Calculated properties

| Crystal | System | Method | Remark | Result |
|---|---|---|---|---|
| dissociation of adsorbed Si₃H₈ into adsorbed SiH₃SiHSiH₃ and H on PF₃-precovered Co/Si-terminated CoSi(100) (4.3 PF₃/nm²) | 1.17 nm² surface supercell | optB88-vdW//rev-vdW-DF2 | the same calculation in rev-vdW-DF2 missed its lab check on clean surfaces' barriers; an adsorbate has partly split; further bonds break past the saddle | reverse barrier referenced to the products adsorbed separately 1.04 eV |
| gaseous RhO2 | name: rhodium dioxide | binary-encounter-Bethe (BEB) theory on G0W0 levels//ωB97X-D3(BJ) | not checked against measurements | total electron ionization cross section at 70 eV 7.95 Å²; total electron ionization cross section at 100 eV 8.12 Å²; total electron ionization cross section at 200 eV 7.01 Å²; total electron ionization cross section at 500 eV 4.42 Å²; total electron ionization cross section at 1000 eV 2.76 Å² |
| the gas-phase ligand exchange MoH3Cl + SiH4 → MoH4 + SiH3Cl | - | PBE0-D3(BJ)//ωB97X-D3(BJ) | not checked against measurements; the saddle lies below the separated products | Δ‡H at 298 K (triplet PES, referenced to separated reactants) 52.6 kJ mol⁻¹ |
| pristine Mo(110) | C atom (in C8H21N2Si; bonded to N and 3 C; one of 2 alike) of reacted SiH2(NHtBu)2 (split into C8H21N2Si (on Mo) and H (on Mo)), adsorbed at a surface density of 0.65 × 10¹⁴ per cm² | PBEsol ΔSCF on r2SCAN+rVV10 geometries | not checked against measurements; other products may be lower | core-level C 1s binding-energy shift (relative to C bonded to N and 3 C in gaseous SiH2(NHtBu)2, after adding the adsorbate-free surface's work function) -0.41 eV |
| reaction [Pt(NH₂OH)(H₂O)₃]²⁺ + NH₂OH ⇌ [Pt(NH₂OH)₂(H₂O)₂]²⁺ + H₂O in aqueous solution | ligand, in any protonation state: hydroxylamine | LC-ωPBE-D3(BJ)/SMD//B3LYP-D4 with no outer waters | the same calculation in ωB97M-V/SMD missed its lab check; the method's mean absolute error on like measurements is 10.4 log units | decadic logarithm of the complexation constant at 25 °C 12.8 |
| solid Ba(C11H21N2)2 (C11H21N2 has SMILES CC(=CC(C)=NC(C)C)[N-]C(C)C) | molecular crystal, SG C2/c, 2 f.u./primitive cell, hypothetical packing modeled on the Sr analog | r2SCAN-D4//rev-vdW-DF2 | the same calculation in rev-vdW-DF2 missed its lab check on differences between like compounds | ΔH_sub(298 K) 130.0 kJ mol⁻¹ |
| reaction Ru(PhEt)(chd)(g) → Ru(s) + PhEt(g) + chd(g) | PhEt: ethylbenzene, chd: 1,3-cyclohexadiene | r2SCAN+rVV10//rev-vdW-DF2 | this method missed its lab check, putting depositions too far uphill | electronic reaction energy ΔEr -0.70 eV; free energy of reaction, ΔGr, at 200 °C and a partial pressure of 1 bar for each gas -1.64 eV; free energy of reaction, ΔGr, at 300 °C and a partial pressure of 1 bar for each gas -1.83 eV; free energy of reaction, ΔGr, at 400 °C and a partial pressure of 1 bar for each gas -2.02 eV |
| Sc/Cl co-doped o-Hf₀.₅Zr₀.₅O₂ (nonpolar Pbcn, Sc on 6.25% of cation sites, Cl on 3.12% of anion sites) | 0 GPa, Hf₁₅Zr₁₅Sc₂O₆₂Cl₂ quasirandom supercell, single configuration | r2SCAN+rVV10 | - | volume per cation site 37.21 Å³ |
| low-cristobalite SiO₂(101) (single-silanol coverage: 4.9 nm⁻²) | band of the bend of OH bonded to Al and Si (one mode per cell) at the reacting site after the step O-SiMe3* + AlCl3 → O-AlCl2* + SiMe3Cl (earlier: SiMe3(NMe2) binds at O-H and loses NMe2 as HNMe2), 1.6 nm² supercell | r2SCAN+rVV10 | such values missed their lab check in r2SCAN+rVV10; the product may have lower forms | harmonic frequency 1262 1/cm; harmonic wavenumber after deuteration (H → D) 953 1/cm |
| C-on-Si substitutional center near the interface of SiO₂ with the polar basal planes of 4H-SiC | depth 1.3 Å in a-SiO₂ from interface 2 with the C face (000-1) of 4H-SiC, site with 4 O neighbours | HISS | one site in one model; includes a wider rearrangement of the stack; involves a charge that breaks a bond of the interface's own; the same calculation in HSE06 missed its lab check | (0/-2) charge transition level above the VBM of 4H-SiC 2.88 eV |
| single Cl atom adsorbed on clean GaAs(110) | - | transition-state theory on rev-vdW-DF2 with r2SCAN+rVV10's prefactor | the same calculation in r2SCAN+rVV10 missed its lab check on barriers | jump rate per path along the easiest diffusion direction at 25 °C 1100 s⁻¹; jump rate per path along the easiest diffusion direction at 100 °C 84000 s⁻¹; jump rate per path along the easiest diffusion direction at 250 °C 1.2e+07 s⁻¹; jump rate per path along the easiest diffusion direction at 400 °C 1.9e+08 s⁻¹ |
| first transition state in the aqueous oxidation of the Si-Ge bond of SiH(GeH3)(OH)-GeH3 (a cluster model of SiGe) by H2O2 with HCl | 3 further explicit waters, etchant at 1 mol/L, its parts already together, multistep oxidation; at this point: Si-O forms and H transfer | ωB97M-V/SMD//B3LYP-D4 | - | Wiberg bond order (WBO) of the silicon–germanium bond to the leaving group 0.97; IAO partial charge of the central Si 0.68 e; IAO partial charge of the leaving germanium atom 0.23 e; bond order (Wiberg) of the nascent Si–O bond 0.42 |
| O interstitial near the amorphous La₂O₃/amorphous SiO₂ interface | 3.3 Å from interface 1 in a-La₂O₃, coordinated by 3 La and 1 O in the 0 charge state and by 4 La in the -2 charge state | HSE06 | one site in one model | M_tot (spin) for charge state 0 0.00 μ_B; distance from the O atom to its nearest bonded neighbour, O, charge state 0 1.454 Å; IAO atomic charge of O for the defect in charge state 0 -0.45 e |
| FeF₃(01-12) at its fivefold site | reaction Fe* + 3 F* + Hacac(g) → Fe vacancy + FeF2(acac)(g) + HF(g) at a top Fe atom (originally bonded to 5 F), surface unit cell of 1.33 nm² | HSE06-D3(BJ)//r2SCAN+rVV10 | r2SCAN+rVV10 missed its lab check on which materials etch | energy of the overall reaction per atom removed 3.36 eV |
| a-InZnO (In:Zn = 1:1) | In atom (bonded to 5 O at 2.09 to 2.38 Å), no defects, quench #7 | HSE06 on r2SCAN geometries | such values missed their lab check, which had only other elements; a learned potential made the glass | ¹¹⁵In NQCC (C_Q) -206 MHz |
| hydroxylated anatase TiO2(001), with 4.7 terminal OH per nm² | recoil ejection of O from the surface, O sitting 1.62 Å below the top atom, 2-fold coordinated to substrate Ti, kicked straight out along the normal, lateral cell area 1.28 nm², 0 K | r2SCAN molecular dynamics | not checked against measurements | estimated outward translational energy of the desorbed O atom after a recoil of 10.4 eV 0.35 eV; estimated outward translational energy of the desorbed O atom after a recoil of 12.66 eV 2.94 eV |